Computed values

Calculations on a C atom (in a molecule with no bond to the surface; bonded to 3 H and Si; C-Si 1.84 Å) of intact adsorbed SiMe3Cl on amorphous Al2O3 with 7.2 OH per nm² (coverage 0.90 per nm²) with r²SCAN ΔSCF on r²SCAN+rVV10 geometries (remark: its lab check passed, but had no case like this; one small patch, and a learned potential made the glass; the surface is metastable, as it has a lower form; at best metastable, as a reacted form is lower) yield a core-level C 1s binding energy (from the vacuum level of the adsorbate-free surface, calibrated to one measured line) of 288.55 eV. With r²SCAN, we obtain for an O atom (bonded to 1 In, 1 Ga and 1 Zn; 2.73 Å from the defect) at interstitial H (charge +1; as a hydroxyl; nearest metals In at 2.6 Å, In at 2.6 Å, Zn at 2.8 Å, In at 2.8 Å and Zn at 3.0 Å) in amorphous InGaZnO4 with a low mass density of 4.75 g cm⁻³ (remark: not checked against measurements; a learned potential made the glass; without the cell's charged background, about 0.2 eV higher per unit of positive charge; with the core hole its sign may differ) an initial-state O 1s binding-energy shift (relative to its element's mean in the defect-free film) of 0.20 eV and an initial-state O 1s binding-energy shift (relative to the same atom without the defect) of 0.19 eV. With r²SCAN-D4//PBE0-D3(BJ), we obtain for the gas-phase reaction Sr(C5Me5)2 + HF → Sr(C5Me5)F + C5Me5H (remark: not checked against measurements) a reaction enthalpy at 298 K of -31.4 kJ/mol. With optB88-vdW on rev-vdW-DF2 geometries, we obtain for an ordered monolayer of the phosphonic acid C11H25O3P (R-PO(OH)2 → RPO3H* + H*, R = undecyl, H* on a surface anion) on adsorbate-free Cu2O(111) (remark: this kind of calculation missed its lab check; a non-stoichiometric surface may be more stable; at one density or more, not every molecule is bonded to the surface; at one density or more, protons moved, so the layer isn't quite the equation's product; at one density or more, includes a rearrangement of the surface) a packing density with the lowest energy per molecule (out of 3.23 and 4.84) of 3.23 molecules/nm². Calculations on butanethiol adsorbed on amorphous TiO2 with 4.1 OH per nm² (1.46 nm² cell, gas at 10 Pa) with transition-state theory on r²SCAN+rVV10 (remark: not checked against measurements; one patch of a glass that a learned potential made) yield a log10 of the equilibrium fractional coverage by the intact molecule, ignoring reactions (250 °C) of -3.6. Calculations on the hydrogen interstitial (H_i) in the vicinity of the monolayer MoS2/a-HfO2 interface (0.2 Å into the amorphous HfO2 from interface 1, bonded to 1 O at charge +1, bonded to 1 Hf at charge -1, Fermi level at the VBM of monolayer MoS2, against H2 molecules) with HSE06+D3(BJ) (remark: one site in one model; not checked against measurements) yield a formation energy (charge +1) of -2.65 eV and a formation energy (charge -1) of 2.82 eV. With HSE06 ΔSCF on r²SCAN+rVV10 geometries, we obtain for a surface O atom (bonded to H and Si, and to B of the adsorbate; donating an H bond to O; 0.1 Å below the adsorbate-free surface's top heavy atom) beside intact adsorbed BCl3 on OH- and H-passivated Si(100)-2×1 (one of each per dimer, OH lining one side of the row and H the other) (θ = 0.85 nm⁻²) (remark: its lab check passed, but had no case like this; at best metastable, as a reacted form is lower) a core-level O 1s binding energy (from the vacuum level of the adsorbate-free surface, calibrated to one measured line) of 538.19 eV. Calculations on N on O's site next to Sr on Hf's site in HfO2 in Pca21 (charge 0, at a 3-fold site of O, C1 symmetry) with r²SCAN yield a bond length N-O (at the defect) of 1.398 Å and a net spin moment of 1 μB. With r²SCAN, we obtain for the (22-41)[1-100] symmetric tilt grain boundary in hcp Ti a shortest Ti-Ti distance of 2.65 Å. Calculations on O adlayer on the Cu(111) surface (slab cell with a surface area of 0.9 nm²) with r²SCAN+rVV10//rev-vdW-DF2 (remark: the surface itself rearranges; may be too high, as it was run without spin) yield a mean formation energy per adsorbate (5.5 per nm², against O2(g)) of -1.88 eV and a mean formation energy per adsorbate (6.7 per nm², against O2(g)) of -1.77 eV. With r²SCAN, we obtain for an In atom (bonded to 4 O; 3.75 Å from the defect) at interstitial H (charge -1; as H on metal; nearest metals Zn at 1.7 Å, Zn at 1.8 Å, In at 2.1 Å, Zn at 3.1 Å and Zn at 3.7 Å) in amorphous In-Zn-O with In:Zn = 1:2 (remark: such values missed their lab check, which had only other elements; a learned potential made the glass; usually not the lowest form at this charge) a quadrupole coupling C_Q of ¹¹⁵In of 240 MHz and a field-gradient asymmetry η of 0.78. Calculations on the gas-phase ligand exchange Ir(acac)(cod) + AlH3 → IrH(cod) + AlH2(acac) (acac: acetylacetonate, cod: 1,5-cyclooctadiene) with r²SCAN-D4//ωB97X-D3(BJ) (remark: not checked against measurements) yield a reaction enthalpy at 298 K of -66.7 kJ/mol. Calculations on an adlayer of MoCp on Mo/Si-terminated tetragonal MoSi2(110) (slab cell with a surface area of 1.25 nm²) with RPBE//rev-vdW-DF2 (remark: not checked against measurements; at best metastable in rev-vdW-DF2) yield a mean formation energy per adsorbate (4.0 per nm², against Mo(s), CH4(g) and H2(g)) of 7.13 eV. Calculations on the reaction H2O* → OH* + H* on Rh(111) precovered with 9.9 CO per nm² (1.01 nm² cell) with r²SCAN+rVV10//rev-vdW-DF2 (remark: the same calculation in rev-vdW-DF2 missed its lab check on clean surfaces' barriers; the slab's lower magnetic state isn't used) yield an activation barrier from the adsorbed reactant of 1.59 eV, a reverse activation barrier from the separately adsorbed products of 0.97 eV, an energy of the transition state relative to the gas-phase reactant of 0.57 eV and an energy of the transition state less that on the clean surface, both relative to the gas of 0.24 eV. Calculations on tetragonal (P42/nmc) ZrO2 co-doped with 6.25 at.% Lu and 6.25 at.% Nb (cation basis) (zero pressure, one Zr28Lu2Nb2O64 SQS) with r²SCAN (remark: not checked against measurements) yield a shortest edge of the pseudocubic cell of 5.094 Å, a middle edge of the pseudocubic cell of 5.104 Å and a longest edge of the pseudocubic cell of 5.228 Å. Calculations on TiN in Fm-3m (relaxed [100] tensile loading at a fixed hydrostatic pressure of −2 GPa, stress and strain measured from equilibrium at that pressure) with GGA-PBEsol yield a true tensile stress (at 1% tensile strain) of 5.63 GPa, a true tensile stress (at 2.5% tensile strain) of 12.8 GPa, a true tensile stress (at 5% tensile strain) of 22.0 GPa and a true tensile stress (at 7.5% tensile strain) of 28.5 GPa.